Calculated properties

## tetragonal ordered HgS0.5Te0.5 (110) [I-42d], 6.6 Å thick film
PBEsol+D3(BJ) results
CBM depth below vacuum: 4.3 eV

## monoclinic Ba4Bi2S (110) [C2/m], 8.9 Å thick film
r²SCAN results
CBM depth below vacuum: 1.9 eV

## monoclinic Mg3Se2Te (010) [Cc], 13.0 Å thick film
MGGAC results
CBM depth below vacuum: 2.9 eV

## tetragonal BeMgSe2 (110) [I-42d], 4.0 Å thick film
PBEsol results
CBM depth below vacuum: 2.9 eV

## CdHgMgS3, (010)-cut slab, thickness ≈ 8 Å, indexed as {100} in the underlying tetragonal cell, Te substituted for the outermost S
PBEsol+D3 results
CBM depth below vacuum: 4.0 eV

## trigonal Cl6LiRbSn (11-20) [P312], 6.5 Å thick film
HSE12 results
CBM depth below vacuum: 3.9 eV

## monoclinic BiO4Y (001) [P2/c], 5.4 Å thick film
r2SCAN+D3(BJ) results
CBM depth below vacuum: 5.6 eV

## beta-CdO4U (010), 14.1 Å thick film
PBEsol results
CBM depth below vacuum: 4.9 eV